SiHBr$_{2}$ adsorbed on the Si-terminated C54 TiSi$_{2}$(111) surface by rev-vdW-DF2 (remark: this method missed its lab check) → E$_{form}$ (ref. HBr(g), SiH$_{4}$(g), H$_{2}$(g)) -2.41 eV
interstitial H near the interface of amorphous ZrO2 on amorphous SiO2, 1.3 Å into the amorphous SiO2 from interface 1, bonded to 1 O at charge +1, bonded to 1 Si at charge -1, Fermi level at the VBM of amorphous ZrO2, against H2 molecules by HISS (remark: one site in one model; not checked against measurements) → formation energy (q = +1) -3.96 eV
surface-bound CH$_{3}$CH(CH$_{2}$)CH$_{3}$ on aluminum-terminated Al$_{3}$Ta(110) by r²SCAN+rVV10//rev-vdW-DF2 (remark: the same calculation in rev-vdW-DF2 missed its lab check) → E$_{f}$ (vs. CH$_{4}$(g), H$_{2}$(g)) 2.43 eV
O-site Cl dopant in amorphous InGaZnO (In/Ga/Zn = 1/2/1), E$_{F}$ = E$_{CBM}$, chemical potentials from ½Cl$_{2}$ and ½O$_{2}$, O site with bonds of 1.99 Å to Zn, 2.16 and 2.23 Å to In and 2.18 Å to Ga before substitution by r²SCAN (remark: a learned potential made the glass; not checked against measurements; one site in one model; in a larger cell the conduction band may take its electrons; includes a lasting rearrangement of the glass) → defect formation energy, q = -1 2.41 eV
interstitial F in amorphous In-Ga-Zn oxide (In:Ga:Zn = 2:2:1), at a site where it rests at charge -1 as a fluoride ion, with F bonded to In at 2.16 Å, In at 2.19 Å, In at 2.62 Å, Fermi level at the conduction band minimum, against ½F2 by DD-PBE0 (remark: a learned potential made the glass; not checked against measurements; one site in one model) → defect formation energy, q = -1 -4.05 eV
F occupying the oxygen site in a-In$_{2}$O$_{3}$, site: O, original bonds: In 2.06/2.13/2.21/2.44 Å, Fermi level: CBM, reference states: ½F$_{2}$ and ½O$_{2}$ by HSE06 (relaxed in HSE06) (remark: a learned potential made the glass; not checked against measurements; one site in one model; the ion has left its site, so it's more like an interstitial near a neutral vacancy; includes a lasting rearrangement of the glass) → defect formation energy, q = -1 1.40 eV
N on O's site in amorphous In-Ga-Zn oxide (In:Ga:Zn = 4:1:1), at an O site originally bonded to In at 2.08 Å, In at 2.12 Å, In at 2.13 Å, Fermi level at the conduction band minimum, against ½N2 and ½O2 by HSE (remark: a learned potential made the glass; not checked against measurements, and a related check on crystals missed; a single hole may be bound too weakly; one site in one model) → defect formation energy, q = 0 4.40 eV
adsorbed CCHCHCHC on Ru(10$\bar{1}$1) by RPBE//rev-vdW-DF2 (remark: the same calculation in rev-vdW-DF2 missed its lab check) → E$_{f}$ (vs. CH$_{4}$(g), H$_{2}$(g)) 5.37 eV